- beta-Si3N4 (0001) with 6.0 OH and 6.0 NH groups per nm², reaction N-H* + RuCp2 → N-Ru(C5H5)* + CpH (RuCp2 = bis(cyclopentadienyl)ruthenium), 1.50 nm² cell: optB88-vdW//r²SCAN+rVV10 (remark: not checked against measurements; a structure isn't fully relaxed; the slab has a lower form) E(adsorbed products) − E(separated reactants) 1.59 eV, ΔEr for non-interacting reactants going to non-interacting products 2.01 eV, desorption energy of the gaseous by-product 0.43 eV
- Σ11 (7 7 10)/(1 1 14)[1-10] asymmetric tilt grain boundary in bcc Ta: LAK + Landauer transport (remark: the same calculation in r2SCAN missed its lab check; a lower structure may exist; may depend on the cell's size) AR 0.887 fΩ m², mean electron reflectivity seen from the (7 7 10) grain 58.9 %, mean electron reflectivity seen from the (1 1 14) grain 60.2 %, area-normalized Landauer conductance 0.6715 ×10¹⁵ S/m²
- low-density a-InGaZnO4 (ρ = 5.24 g/cm³), Zn atom (neighbours O at 1.87, 1.91 and 1.93 Å; nearest metal Ga at 3.16 Å; 2.49 Å from the defect) at interstitial H (charge 0; as H on metal; nearest metals Zn at 1.7 Å, In at 2.2 Å, Zn at 2.5 Å, Ga at 2.8 Å and In at 3.1 Å): DFT (r2SCAN) (remark: a learned potential made the glass; the structure isn't a minimum in HSE06; this form is never the stable one in HSE06) s contribution to the local spin moment in the PAW sphere -0.002 electrons, p contribution to the atom's net spin in its projector augmented-wave (PAW) sphere -0.002 electrons, d-projected spin population within the atomic PAW sphere 0.003 electrons
- gas-phase reaction SiCpF3 → SiF3 + Cp: a collision-limit estimate on r²SCAN-D4//PBE0-D3(BJ) (remark: not checked against measurements) common logarithm of an upper bound on the high-pressure-limit rate constant in s⁻¹ at 200 °C -15.3, common logarithm of an upper bound on the high-pressure-limit rate constant in s⁻¹ at 300 °C -9.2, common logarithm of an upper bound on the high-pressure-limit rate constant in s⁻¹ at 400 °C -4.9
- reaction iPr-amd* → CH3CH(CH3)NC(CH2)NCH(CH3)CH3* + H* on Si-terminated CoSi2(111), iPr-amd: N,N'-diisopropylacetamidinate: optB88-vdW//rev-vdW-DF2 (remark: the same calculation in rev-vdW-DF2 missed its lab check) intrinsic activation energy of the surface step, from the adsorbed reactant 0.81 eV
- Sc–O bond cleavage in Sc(OH)2(H2O)-OSc(OH)2(H2O) (a cluster model of Sc2O3) by HF in aqueous solution, 3 further explicit waters, etchant at 1 mol/L, a path on which the metal first binds the new group: r²SCAN-D4/SMD//B3LYP-D4 (remark: this method missed its lab check; includes the metal's uptake of water; the metal may hold too few waters; forms with a further bridge, which can be much lower, were left out) G_rel of the product complex (25 °C, reference: infinitely separated reactants) -94.8 kJ mol⁻¹
- free pair of neutral neon and rhodium atoms, lowest electronic state found, classical scattering by the repulsive part of the potential, by centre-of-mass energy: scalar-relativistic Hartree-Fock (remark: not checked against measurements) σMT(E = 100 eV) 3.21 Å², σMT(E = 300 eV) 1.85 Å², σMT(E = 1000 eV) 0.926 Å², σMT(E = 3000 eV) 0.436 Å²
- bare copper(111), tetrakis(dimethylamido)hafnium adsorbed on a full inhibitor layer of (dimethylamino)dimethyl(octyl)silane (bound by SiMe2(nOct)(NMe2) → SiC12H28N* + ½ H2; 1.3 per nm²), 1.48 nm² cell: optB88-vdW//r²SCAN+rVV10 (remark: not checked against measurements) molecular adsorption energy, E(surface + molecule) − E(surface) − E(molecule) -1.00 eV
- cubic indium monophosphide [F-43m], Ru at the In position (Ru_In), charge +1, no free-carrier scattering: r²SCAN + T-matrix and Boltzmann transport (remark: this method missed its lab check on dopants that give free carriers; the defect's scattering is probably a little low) defect concentration at which κ_latt(300 K) is 10% below its defect-free value 7.9e+18 per cm³, defect concentration at which κ_latt(300 K) is 50% below its defect-free value 1.2e+20 per cm³
- hydroxylated monoclinic ZrO2(-111), with 4.5 bridging OH per nm², reaction O-H* + HfCl4 → O-HfCl3* + HCl at a full inhibitor layer of acetylacetone (enol) (bound by Hacac + OH* → C5H7O2* + H2O; 3.0 per nm²), less one molecule per cell,, 1.33 nm² cell: r²SCAN+rVV10 (remark: not checked against measurements; a lower path may exist; the reference layer relaxed to a lower form; the top may be a constrained point on the way into the layer) apparent activation energy relative to the separated reactants -1.15 eV, change in transition-state energy on inhibition, inhibited minus uninhibited, most favourable site on each surface 1.21 eV
- Zr(CH3NCH2) adsorbed on Si-terminated ZrSi2(021) (axes c < a < b): r²SCAN+rVV10//rev-vdW-DF2 (remark: the same calculation in rev-vdW-DF2 missed its lab check) E_form using solid Zr and CH4, NH3 and H2 gases as references 0.90 eV
- tetragonal (P42/nmc) HfO2 co-doped with 6.25 at.% Mg and 12.5 at.% Ta (cation basis), stress-free, one quasi-random Hf26Ta4Mg2O64 cell: hybrid DFT (HSE06) (remark: not checked against measurements; the tetragonal cell is distorted, and is tetragonal only on average) theoretical bandgap energy (counting any defect levels) 5.39 eV
- a perfect crystal of bcc Mo, pulled normal to (111) at 0 K with the lateral lattice held and no shear, in its smallest cell, which allows no slip, tension positive: DFT (r2SCAN) tensile stress at 18% strain 38.2 GPa, tensile stress at 21% strain 40.7 GPa, tensile stress at 24% strain 42.6 GPa, tensile stress at 27% strain 44.2 GPa, tensile stress at 30% strain 45.1 GPa, tensile stress at 33% strain 45.2 GPa
- methylated amorphous SiO2 as a model for SiOCH, with 2.8 Si–CH3 nm⁻² and 1.4 OH nm⁻², reaction O-H* + HfCp2Me2 → O-Hf(C5H5)2Me* + CH4 (HfCp2Me2 = bis(cyclopentadienyl)dimethylhafnium), 1.45 nm² cell: r²SCAN+rVV10 (remark: one patch of a glass that a learned potential made; the slab may have a lower form) dTS(H–C) of the bond formed in the reaction 1.55 angstrom, dTS(Hf–O) of the bond formed in the reaction 2.50 angstrom, O–H separation at the saddle point for the bond that breaks 1.09 angstrom, Hf–C separation at the saddle point for the bond that breaks 2.42 angstrom, lower bound on the imaginary frequency of the transition state 206 cm-1, ZPE correction to the transition-state energy, relative to the separated reactants 0.01 eV
- H_ad–Mo_W complex, free-standing 2H-phase WSe2 single layer: rev-vdW-DF2 (remark: the same atoms are lower as another defect; not checked against measurements) formation energy when neutral (from bcc Mo, H2 gas and bcc W) 1.44 eV
- α-aluminium oxide, P at the O position (P_O), neutral, 1 unpaired electron, 1e20 defects/cm³, averaged over directions: r²SCAN + T-matrix and Boltzmann transport (remark: this method missed its lab check; leaves out scattering by the defect's spin or reorientation) phonon thermal conductivity degradation (T = 300 K) 25 %, extra thermal resistivity at T = 300 K 8.6 m K/kW
- monoclinic hafnium dioxide, N at the O position (N_O), on the O site with 3 Hf neighbours at a mean 2.08 Å, net spin 1 μB at charge +6 and 0 μB at charge +5, in a metastable form at charge +5: hybrid DFT (HSE06) (remark: it has rearranged away from the named sites; an unsure charge correction; the host also self-traps holes; from an extrapolated curve; such barriers missed their lab check, and real ones can be far lower) ΔEb for h⁺ capture (Marcus), initial charge state +5 0.27 eV
- elementary step H2* → 2 H* on Al3Sc(111) with mixed Al/Sc termination: optB88-vdW//rev-vdW-DF2 (remark: not checked against measurements) reaction energy relative to isolated adsorbed species, without coadsorbate interactions -0.60 eV
- bare ruthenium(0001), reaction MoO2Cl2 → MoO2Cl2* (between the inhibitors) at a full inhibitor layer of ethanol (bound by EtOH → C2H5O* + ½ H2; 5.7 per nm²), less one molecule per cell,, 1.57 nm² cell: rev-vdW-DF2//r²SCAN+rVV10 (remark: not checked against measurements; the inhibitors move aside, over an unknown barrier; the top may be a constrained point on the way into the layer) apparent activation energy relative to the separated reactants -0.58 eV
- amorphous MoO3 with 4.1 OH per nm² (a model of molybdenum's native oxide), reaction O-H* + Mo(cht)(CO)3 → O-Mo(CO)3(cht·H)* (Mo(cht)(CO)3 = tricarbonyl(cycloheptatriene)molybdenum), 1.46 nm² cell: optB88-vdW//r²SCAN+rVV10 (remark: r2SCAN+rVV10 missed its lab check on barriers; an electron probably moves on adsorption; its electronic state is in doubt; one patch of a glass that a learned potential made) transition-state energy relative to the adsorbed state 2.03 eV
- amorphous Ga-Zn oxide (Ga:Zn = 1:2), Zn atom (bonded to 4 O at 1.91 to 2.00 Å), defect-free, quenched sample 2: r²SCAN with semicore states (remark: such values missed their lab check; a learned potential made the glass) nuclear quadrupole coupling constant C_Q of ⁶⁷Zn -16.9 MHz
- Co(0001), with a full layer of H in fcc hollows, band of the up-and-down vibration of H bonded to three Co (mixed with the in-plane vibration of H bonded to three Co; 16 modes per cell), 0.8 nm² cell: r²SCAN+rVV10 contribution of the assigned motion to the band 78 %
- tetragonal perovskite barium titanium oxide, Fe at the Ti position (Fe_Ti): r²SCAN with HSE06 band edges (remark: the perfect host is probably unstable at 0 K; less sure for a partly filled d or f shell; the host's gap is unsure; this method missed its lab check) (2-/-) CTL above the VBM 2.76 eV, (2-/-) CTL below the CBM 0.55 eV
- non-crystalline In–Ga–Zn oxide with [In]:[Ga]:[Zn] = 1:3:2, In atom (bonded to 5 O and 1 H; to 6 O without the defect; 1.89 Å from the defect) at an O vacancy holding one H (charge -1; as H on metal; the missing O was bonded to 1 In, 1 Ga and 2 Zn; nearest metals Zn at 1.4 Å, Ga at 1.6 Å, Zn at 2.3 Å, In at 2.4 Å and Ga at 3.4 Å): DFT (r2SCAN) (remark: not checked against measurements; a learned potential made the glass; it may ionize in a larger cell; metals trap two of the electrons, and in HSE06 such forms are almost never as stable as charge +1; without the cell's charged background, about 0.2 eV higher per unit of positive charge; with the core hole its sign may differ) In 1s BE shift (initial state only) vs. mean In BE of the defect-free film -0.17 eV, In 1s binding energy shift without final-state effects, relative to the same atom in the absence of the defect -0.32 eV
- gaseous IrCp(NCMe), name: (acetonitrile)(cyclopentadienyl)iridium: r²SCAN-D4//ωB97X-D3(BJ) (remark: not checked against measurements) vertical ionization potential 5.89 eV, adiabatic IE 5.78 eV, adiabatic electron affinity EA_ad 1.10 eV, anion VDE 1.45 eV
- non-crystalline In–Ga–Zn oxide with [In]:[Ga]:[Zn] = 1:2:1, Ga atom (bonded to 4 O; 2.42 Å from the defect) at interstitial H (charge +1; as a hydroxyl; nearest metals Ga at 2.4 Å, Ga at 2.4 Å, Ga at 2.7 Å, Ga at 2.8 Å and Ga at 3.2 Å): DFT (r2SCAN) (remark: not checked against measurements; a learned potential made the glass; includes a lasting rearrangement of the glass; without the cell's charged background, about 0.2 eV higher per unit of positive charge; with the core hole its sign may differ) Ga 1s BE shift (initial state only) vs. mean Ga BE of the defect-free film -0.06 eV, Ga 1s binding energy shift without final-state effects, relative to the same atom in the absence of the defect 0.09 eV
- V_N near the SiO2/Si3N4 interface, 0.3 Å into the amorphous Si3N4 from interface 2, at a site bonded to 3 Si: hybrid DFT (HSE06) (remark: one site in one model; a metastable level; this method missed its lab check; includes rebonding) vertical transition level relative to the a-Si3N4 valence band maximum, q = 0 → +1 0.32 eV, reorganization energy in the final charge state, q = 0 → +1 3.00 eV, ΔQ (+1/0) 7.0 amu^½ Å
- Si0.5Ge0.5(100)-(2×1), with one H on each dimer atom, adsorbed product of the step Si-H* + Hf(NEtMe)4 → Si-Hf(NEtMe)3* + HNEtMe, coverage 0.82 per nm²: r²SCAN on r²SCAN+rVV10 geometries (remark: one random arrangement of the alloy; the product may have lower forms) adsorbate-induced VL shift vs. the surface before adsorption -0.88 eV
- single F-for-O substitution in an amorphous oxide with cation composition In:Ga:Zn = 2:1:1, at an O site originally bonded to Ga at 1.87 Å, In at 2.05 Å, In at 2.14 Å, Fermi level at the conduction band minimum, against ½F2 and ½O2: hybrid DFT (HSE06) (remark: a learned potential made the glass; not checked against measurements; one site in one model) E_form, charge state +1 -0.46 eV
- Al2Lu [Fd-3m], Al vacancy defect (Vac_Al): RPBE + transition-state theory with r²SCAN vibrations (remark: the same calculation in r2SCAN missed its lab check on diffusion in compounds) log10 Dd (Dd in cm²/s, diffusivity of the defect itself, T = 300 °C) -8.2
- amorphous indium-gallium oxide (1:5 In:Ga), O vacancy (charge +1; the missing O was bonded to 1 In and 2 Ga; nearest metals Ga at 2.1 Å, In at 2.1 Å, Ga at 2.6 Å, Ga at 2.9 Å and Ga at 3.4 Å): HSE06 on r²SCAN geometries (remark: not checked against measurements; a learned potential made the glass; it may ionize in a larger cell; this form is never the stable one in HSE06) rms EPR linewidth ΔB_rms (whole pattern, In, Ga and H hyperfine structure) 330.7 mT, RMS field spread σB of the whole In, Ga and H EPR hyperfine pattern about its center of gravity (largest single-nucleus contribution excluded) 30.6 mT, fractional spin participation ratio in a supercell of approximately 180 atoms 0.052
- gas-phase dissociative ionization e⁻ + GaCl2(Me-amd) → GaCl2 + Me-amd⁺ (rearranged) + 2 e⁻, Me-amd: N,N'-dimethylacetamidinato: ωB97M-V//ωB97X-D3(BJ) (remark: not checked against measurements) minimum energy thermochemically required for the reaction at 0 K 12.29 eV